Simulation summary

We ran rev-vdW-DF2 on TaS₂H in R3m, rhombohedral and found that its ΔH_f is -0.99 eV atom⁻¹.

We ran LDA on a neutral Se interstitial in Cd7S5Se2 in I-4m2 (28-atom cell) and found that its calculated largest energy gap near the Fermi level is 0.362 eV and its calculated E_gap (HOMO-LUMO) is 0.362 eV.

We ran r²SCAN+D3(BJ) on NbMoS₂Se₂ in Pm, monoclinic and found that its mean density of states in a window of roughly ±0.4 eV centred on E_F is 0.346 states/eV per atom.

When a Sr(In) center (site 2 of 2) in c-In₂O₃ (substituted fraction x = 1/16) is calculated with HSE06 (remark: doubtful: it includes the strain energy of another functional's geometry), the energy of substitution is 0.83 eV.

We ran r2SCAN on In substituting for Mg in SrMg2PtGe in I4mm (1 in 10) and found that its energy of substitution is -0.29 eV.

When a neutral V(Si) center in YPd₇Si₂ in I4/mmm, tetragonal (30-site supercell, all Δμ = 0 relative to the elemental phases) is calculated with r²SCAN+D3(BJ)-ATM, the formation energy is 2.78 eV.

When the (1 0 0) surface of BiSb₃Te₆ in Imm2, orthorhombic (4.3 Å thick film) is calculated with SCAN+rVV10 (remark: doubtful), the mean density of states in a window of roughly ±0.2 eV centred on E_F is 0.393 states/eV per atom.

When TaW₂Mo₈ in C2/m, monoclinic is calculated with HSE06, the calculated band gap E_g is 0.00 eV.

We ran HSE06 on the (0 1 0) surface of V₇Ru₅ in Cmmm, orthorhombic (6.3 Å thick film) and found that its calculated band gap E_g is 0.00 eV.

When vanadium replacing Ti in Ti₂Rh₄Ni₂B in I4/mmm, tetragonal (substituted fraction x = 1/8) is calculated with PBEsol, the energy of substitution is 1.53 eV.

We ran LDA on the (0 1 0) surface of Zn₃SeTe₂ in Cc, monoclinic (12.6 Å thick film) (remark: doubtful: it includes the strain energy of another functional's geometry) and found that its surface energy γ is 0.45 J/m2.

We ran SCAN+rVV10 on a Zr(Cu) center in delafossite CuGaO₂ in R3̄m, rhombohedral (x_Zr = 25%) (remark: doubtful: the moment doesn't fit the electron count, so bands are partly filled on this k-mesh) and found that its total spin moment per cell is 1.139 μB and its largest local magnetic moment (spin contribution) is 0.526 μB.

We ran SevenNet-0 (machine-learned potential) on an As(Zn) center in ZnTe in P6₄22, hexagonal (substituted fraction x = 1/12) and found that its energy of substitution is 0.77 eV.

When ZnSnS₃ in R3̄, rhombohedral is calculated with r²SCAN+D3(BJ), the ΔH_f is -0.65 eV atom⁻¹.

When a neutral Al-on-Ge antisite in La2AlGe2 in P4/mbm (30-atom cell, from the pure elements) is calculated with SevenNet-0 (machine-learned potential), the formation energy is 0.73 eV.

We ran rev-vdW-DF2 on a two-dimensional crystal of Zr₃S₃Se₂Te in Cm, monoclinic (2 monolayers) (remark: doubtful) and found that its vacuum work function is 5.32 eV.

We ran DD-RSH-CAM on Rb₂InGaAs₂O in Cm, monoclinic and found that its calculated band gap E_g is 1.84 eV.

We ran PBEsol+DMFT on a neutral O interstitial in Cr2Ti3NbN6 in P3m1 (48-atom cell) and found that its maximum long-time d-shell magnetic moment in the paramagnetic phase is 2.482 μB and its max. instantaneous d moment is 2.801 μB.

We ran HSE06 on the (0 0 1) surface of TiTa in P4/nmm, tetragonal (6.4 Å thick film) and found that its vacuum work function is 3.26 eV.

When a two-dimensional crystal of WMoS₃Se in Pmc2₁, orthorhombic (3 monolayers) is calculated with HSE06+D3 (remark: doubtful), the valence band maximum below the vacuum level is 6.12 eV.

When an In(Al) center (site 2 of 2) in Ga₃AlSe₄ in P3m1, trigonal (x_In = 25%) is calculated with HSE06+D3, the lattice constant a is 3.769 Å, the ⟨d⟩ from the doped site to its 4 NNs is 2.590 Å and the volumetric strain based on volume per atom is 0.907 %.

When a neutral Se interstitial in Cd2Zn4S5Se in Cm (36-atom cell, from the pure elements) is calculated with r²SCAN+D3(BJ), the formation energy is 1.90 eV.

When the (1 1 0) surface of Ca₄Mg in I4/m, tetragonal (20.3 Å thick film) is calculated with rev-vdW-DF2, the mean density of states in a window of roughly ±0.2 eV centred on E_F is 1.363 states/eV per atom.

We ran r2SCAN on Zr₂HfNbSi₄Bi₄ in I4mm, tetragonal and found that its ΔH_f is -0.35 eV atom⁻¹.

When the (1 0 0) surface of Pr₂O₂Te in I4/mmm, tetragonal (7.9 Å thick film) is calculated with PBEsol, the mean distance to the closest neighbouring atom is 2.415 Å, the separation of the film's two opposite outermost atomic planes is 5.949 Å and the shortest interatomic distance d_min is 2.163 Å.

We ran r2SCAN on full-Heusler ScNi₂In and found that its mean density of states in a window of roughly ±0.4 eV centred on E_F is 0.642 states/eV per atom.

We ran PBEsol on Y₂Cu₈AlGa₃ in P4̄m2, tetragonal and found that its average volume per atom is 14.4 Å^3/atom.

When a two-dimensional crystal of MoReSe₄ in Pmmn, orthorhombic (1-layer-thick film) is calculated with rVV10, the energy of cleavage is 0.48 J/m2.

We ran HSE06 on the (112̄0) surface of BaIrGaO₆ in P312, trigonal (5.2 Å thick film) and found that its calculated band gap E_g is 2.06 eV.

When a neutral C interstitial in MoN in Pm-3m (24-atom cell, Mo-rich) is calculated with PBEsol, the formation energy is 0.13 eV.

When a neutral V(O) center in TlIO₄ in I4₁/a, tetragonal (24 atoms per supercell) is calculated with RS-DDH+SOC, the calculated largest energy gap near the Fermi level is 3.704 eV and the calculated E_gap (HOMO-LUMO) is 3.704 eV.

When a Cu(Ni) center (site 2 of 2) in FeCoNiB₃ in Cm, monoclinic (substituted fraction x = 1/6) is calculated with BEEF-vdW, the mean density of states in a window of roughly ±0.4 eV centred on E_F is 0.473 states/eV per atom, the spin polarisation in the vicinity of the Fermi level is -6.81 %, the total spin moment per cell is 6.493 μB and the largest local magnetic moment (spin contribution) is 1.234 μB.